the aqueous cleavage of the Si-O bond of Si(NHSiH3)2(OH)-OSiH3 (a cluster model of silicon oxynitride) by HF, 3 further explicit waters, etchant at 1 mol/L, an alternative to the lowest path found, associative path by PBE0-D3(BJ)/SMD//B3LYP-D4 (remark: this method missed its lab check) => activation free energy at 25 °C (largest rise from the reactants or any earlier minimum) 57.0 kJ/mol
Si(111):F (1 F per top Si), etch step (*Si)3SiF + NH3(g) → (*Si)3Si(NH2) + HF(g) (NH3 replacing F), lateral cell size: 1.15 nm² by r2SCAN+rVV10 (remark: its k-points omit Γ, so the gap may be too wide) => calculated HOMO–LUMO gap of the thin slab before the step, including surface states 1.30 eV, calculated HOMO–LUMO gap of the thin slab after the step (including surface states, any gaseous product removed) 1.31 eV
an isolated pair of neutral Ru and Cs atoms, lowest electronic state found, head-on collision, by centre-of-mass energy by scalar-relativistic ωB97M-V (remark: not checked against measurements) => turning-point distance for a collision energy of 1 eV 2.007 Å, turning-point distance for a collision energy of 3 eV 1.896 Å, turning-point distance for a collision energy of 10 eV 1.713 Å, turning-point distance for a collision energy of 30 eV 1.497 Å, turning-point distance for a collision energy of 100 eV 1.227 Å, turning-point distance for a collision energy of 300 eV 0.979 Å
α-quartz SiO2 (P3221), substitutional Mg on the Si site next to a H interstitial (Mg_{Si}–H_{i}), M_tot = 0 μ_B at q = +1, M_tot = 1 μ_B at q = 0, metastable state at q = 0 by DFT-r2SCAN (remark: it has rearranged away from the named sites; this method missed its lab check) => (+1/0) donor level above the valence band 0.67 eV, (+1/0) donor level below the conduction band 5.94 eV
thermal ALD of molybdenum films on Mo(110) from Mo(PF3)6, with CH3CH2OH as the second reactant, doses: 10 Pa for 2 s then 100 Pa for 10 s, with 5 s purges by a mean-field microkinetic model on RPBE//rev-vdW-DF2 (worse than guessing on published processes) (remark: this model missed its lab check; no growth of Mo, with solid Mo2C favoured; that may be false, as this functional puts deposition too far uphill) => net areal density of Mo atoms added per cycle at 100 °C 0.00 atoms/nm², net areal density of Mo atoms added per cycle at 200 °C 0.00 atoms/nm², net areal density of Mo atoms added per cycle at 300 °C 0.00 atoms/nm²
outward diffusion of H at the Si-terminated IrSi(011) surface, axes b < a < c, 1.3 H atoms/nm², from its most stable site 2.15 to 4.3 Å deep to that up to 2.15 Å deep by r2SCAN+rVV10 on rescaled rev-vdW-DF2 geometries (remark: not checked against measurements; a whole plane shifted sideways, so it may depend on the slab's size) => overall energy barrier without zero-point correction 0.35 eV
non-crystalline Al2O3 carrying 7.2 OH per nm² of surface, surface O atom (bonded to H and 2 Al; donating an H bond to O; 2.5 Å below the adsorbate-free surface's top heavy atom) beside intact adsorbed TiBr4, surface coverage 0.90 nm⁻² by r2SCAN on r2SCAN+rVV10 geometries (remark: one small patch, and a learned potential made the glass; the surface is metastable, as it has a lower form; partly dissociated, with a bond stretched by over 18%; a bond of the surface opens) => ground-state Bader charge of O -1.57 e, Bader charge of O with the core hole (hole charge included) -0.92 e
(0001)-oriented β-Si3N4 with surface concentrations of 6.0 × 10¹⁴ NH2/cm² and 6.0 × 10¹⁴ NH/cm², N atom (in Cl2H2NZr; bonded to 2 H and Zr) of the adsorbed product of the step N-ZrCl3* + NH3 → N-ZrCl2(NH2)* + HCl (earlier: ZrCl4 binds at N-H and loses Cl as HCl), surface coverage 0.67 nm⁻² by r2SCAN on r2SCAN+rVV10 geometries (remark: the product may have lower forms) => ground-state Bader charge of N -1.38 e, Bader charge of N with the core hole (hole charge included) -1.28 e, Bader electrons gained by the adsorbate upon core-hole creation (overestimates the charge transfer) 0.24
Pt(CH2)(CH3)(CO)2* → Pt(CH3)(CO)2* + CH2* over the Si-terminated (011) facet of PtSi (b < a < c) by harmonic transition-state theory on rev-vdW-DF2 (remark: this method missed its lab check on barriers) => log10 of the forward rate coefficient in s⁻¹ at 200 °C 6.4, log10 of the forward rate coefficient in s⁻¹ at 300 °C 7.6, log10 of the forward rate coefficient in s⁻¹ at 400 °C 8.5, 300 °C reverse rate constant per site at unit coverages, log10(k/s⁻¹) 10.0
gaseous TiClI⁻, quartet, anion of: chloroiodotitanium by B2GP-PLYP-D3(BJ)//ωB97X-D3(BJ) (remark: a ground state's spin is unsure) => ΔE_elec (doublet − quartet) 0.18 eV
NH3* + I* → NH2* + HI* on the Si-terminated (10-11) surface of hexagonal MoSi2 by RPBE//rev-vdW-DF2 (remark: the surface itself rearranges) => activation barrier from reactants adsorbed at infinite separation 1.49 eV
WF6···SiH(NH2)3 reactant complex on the gas-phase pathway to WHF5 + SiF(NH2)3, singlet; second reactant: a molecular model of a hydride on nitride; surface modeled: silicon nitride by PBE0-D3(BJ)//ωB97X-D3(BJ) (remark: not checked against measurements) => enthalpy relative to the separated reactants at 298 K -38.0 kJ/mol
wurtzite ZnO (P63mc), Ti on Zn's site, charge +2, atom: Zn with 4 O at 1.94 to 2.10 Å, 3.3 Å from the defect by PBEsol ΔSCF on r2SCAN geometries (remark: such values missed their lab check, which had only other elements) => ΔEB(Zn 2p) relative to the perfect crystal 0.99 eV
gaseous MoSF3, name: trifluorosulfidomolybdenum by ωB97M-V//ωB97X-D3(BJ) => weight of Mo-centered 4d orbitals in the relaxed anion's excess-electron orbital 60 %, weight of S-centered 3p orbitals in the relaxed anion's excess-electron orbital 21 %, weight of F-centered 2p orbitals in the relaxed anion's excess-electron orbital 13 %, excess-electron MO fraction outside the free atoms' occupied AO shells (optimized anion) 4 %, RMS radius of the excess-electron orbital in the relaxed anion 1.6 Å
the gas-phase reaction Ti(N(CH3)2)3Cp → Ti(CH3NCH2)(N(CH3)2)Cp + HN(CH3)2 by CCSD(T)//PBE0-D3(BJ) (remark: not checked against measurements) => heat of reaction, ΔH, at 298 K 160.8 kJ/mol
free-standing (100)-oriented film of polar orthorhombic HfO2 (Pmn21, 5 cation layers thick), indices in the a, b, c = 3.4, 5.1, 3.8 Å setting, adsorbate-free by PBEsol on r2SCAN+rVV10 geometries (remark: not checked against measurements) => surface energy γ (mean of both faces) 1.91 J/m², ΔE_tot w.r.t. the bulk P21/c phase 1040.6 meV per cation, total energy of the corresponding bulk phase relative to the bulk m-phase (P21/c) 115.1 meV per cation, magnitude of the vacuum potential step across the slab 0.00 eV